- YP5 (yttrium pentaphosphide) (space group P2_1/m), +2% uniaxial strain along [100]: M06-2X calculated smallest direct gap 3.450 eV